[r2SCAN meta-GGA] IrLaGe₂Si (I4mm), (1 0 0) facet, thickness t = 6.6 Å: mean distance to the nearest neighbour = 2.551 Å, distance between the film's outermost nuclei = 4.633 Å, shortest distance between two atoms = 2.330 Å